Computed values

At the r2SCAN meta-GGA level, Fe4Rh (space group I4/m) shows a relative change in magnetic moment per unit volumetric strain, (dM/M)/(dV/V) of 0.48 and a hydrostatic bulk modulus of 191 GPa.

According to r2SCAN meta-GGA, TaCrAl (space group Amm2) has a relative change in magnetic moment per unit volumetric strain, (dM/M)/(dV/V) of 6.46 and a hydrostatic bulk modulus of 172 GPa.